Calculated properties

formula	space group	theory	remark	migration barrier for F by vacancies in all three directions, by HSE06 [eV]
Ba2CaMgAl2F14	C2/c	a search for hops corrected in HSE06 (with a learned potential, which alone relaxed some or all structures)	here with no correction for the supercell's size	0.842
ZnPdF6	R-3	a search for hops corrected in HSE06 (with a learned potential, which alone relaxed some or all structures)	-	1.266